We ran r²SCAN on r²SCAN+rVV10 geometries on a freestanding (110)-oriented film of rocksalt ZnO (Fm-3m, 10 cation layers thick) (2×2 cell, with 3 H2O taken up on each face per 51 Å² cell) (remark: not checked against measurements) and found that its 0 K formation energy E_form relative to wurtzite bulk (P63mc) and H2O(g) is 202.5 meV per cation and its relative energy of the parent bulk structure with respect to wurtzite (P63mc) is 203.3 meV per cation.